DFT results

Crystal & Symmetry & System & Theory & Remark & Result \\
\hline
BaZrN$_{2}$ & #129 & N self-interstitial & r2SCAN with HSE06 band edges & further charges may be stable & emission peak if radiative (hole capture at charge 0) 0.61 eV; emission width at 300 K (hole capture at charge 0) 0.59 eV \\
SrAgAs & #194 & - & HSE06 with spin–orbit coupling & - & undoped Seebeck coefficient (300 K) -276 μV/K; undoped Seebeck coefficient (600 K) -161 μV/K; undoped Seebeck coefficient (900 K) -89 μV/K \\